We ran r²SCAN with HSE06 band edges on a substitutional Ni impurity at the Li site (Ni_Li) in rubidium lithium molybdenum oxide RbLiMoO4 (space group Cc) (under the most favorable growth conditions for the defect) and found that its formation energy E_f of the defect with charge +2 for a Fermi level at the top of the valence band is -3.42 eV, its formation energy E_f of the defect with charge +1 for a Fermi level at the top of the valence band is -2.50 eV, its formation energy E_f of the defect with charge 0 for a Fermi level at the top of the valence band is 1.20 eV and its formation energy E_f of the defect with charge -1 for a Fermi level at the top of the valence band is 6.47 eV. When Tl3As2Br9 (space group Cm) is calculated with r²SCAN+rVV10, the ΔE_f is -0.69 eV/atom. We ran HSE on a substitutional F impurity at the O site (F_O) in Sr2PO3N (space group Pnma) (4c site (0.5, 0.25, 0.57)) and found that its (+/−) level relative to the valence band maximum is 3.16 eV and its (+/−) level's depth below the conduction band minimum is 2.09 eV. We ran PBE0 on Ge on Si's site next to Si on N's site in beta-Si3N4 (space group P63/m) (remark: Ge_Si–Si_N(+1) can rearrange into a lower defect; the host may rearrange around Ge_Si–Si_N(+1); Ge_Si–Si_N can rearrange into a lower defect) and found that its E_bind (positive = bound) for Ge_Si (q = 0) + Si_N (q = +1) -> (Ge_Si–Si_N) (q = +1) is 0.67 eV. We ran HSE on a F interstitial (F_i) in yttrium fluoride YF3 (space group P-3c1) and found that its (+/0) level relative to the valence band maximum is 0.32 eV, its (+/0) level's depth below the conduction band minimum is 9.70 eV, its (0/−) level relative to the valence band maximum is 2.28 eV and its (0/−) level's depth below the conduction band minimum is 7.74 eV. When a (100)-oriented surface of double perovskite WNiBa2O6 (terminated by NiWO4 over O and, on the other side, terminated by O over 2 Ba) is calculated with r²SCAN+U, the average surface energy is 1.25 J m-2, the energy of occupied surface states above the valence band maximum is 1.16 eV and the isotropic part of the mean tensile surface stress is 2.0 N/m. When a (110)-oriented surface of magnesium nickel iridium boride Mg2NiIr5B2 (space group P4/mbm) (terminated by a half layer of Ni over MgIr2) is calculated with r²SCAN, the work function is 4.51 eV. When a self-trapped hole in orthorhombic ZnSb (space group Pbca) is calculated with r²SCAN (remark: no self-trapped carrier was found), the self-trapping energy E_ST is 0.00 eV. We ran r²SCAN+rVV10 with HSE06 band edges on a substitutional Al impurity at the Mg site (Al_Mg) in Cd2MgSe2S (space group Cmc21) (under the most favorable growth conditions for the defect) and found that its defect formation energy at mid-gap is -0.69 eV. When a (010)-oriented surface of double perovskite IrZnLa2O6 (terminated by a half layer of O over a half layer of O, La, O, ZnIr, O, La, 2 O, 2 O and La) is calculated with r²SCAN, the theoretical band gap at the surface is 0.17 eV. We ran r²SCAN on a (111)-oriented surface of strontium oxide SrO2 (space group C2/c) (terminated by O over Sr, O and O, from the bulk band edges) and found that its ionization potential is 4.00 eV. We ran r²SCAN on a (10-10)-oriented surface of C40 Al2W (terminated by 2 Al over Al) and found that its work function is 4.03 eV.